First-principles data

LAK ΔSCF on r²SCAN geometries predicts that an O atom (of a hydroxyl; neighbours Zn at 1.96 Å (which has 3 O), Zn at 2.16 Å (5 O), In at 2.22 Å (3 O); H at 0.984 Å; 0.98 Å from the defect) at interstitial H (charge -1; as a hydroxyl; nearest metals Zn at 2.3 Å, Zn at 2.6 Å, In at 2.9 Å, In at 3.0 Å and In at 3.3 Å) in amorphous InGaZnO4 of low density (5.24 g/cm³) (remark: a learned potential made the glass; metals trap two of the electrons, and in HSE06 such forms are almost never as stable as charge +1; without the cell's charged background, about 0.2 eV higher per unit of positive charge) has an O 1s chemical shift in binding energy, referenced to the average of all O sites in the defect-free film of 1.65 eV.